bare Rh(111), recoil ejection of Rh from the surface, kick along the outward normal to the Rh atom, which has 9 Rh-Rh bonds to the surface and is outermost, 0.75 nm² cell at 0 K; r2SCAN meta-GGA; mean length of its Rh-Rh bonds to the surface (before the kick): 2.67 Å; Bader charge of the kicked Rh (before the kick): -0.04 e; mean Bader charge of the Rh bonded to it (before the kick): -0.01 e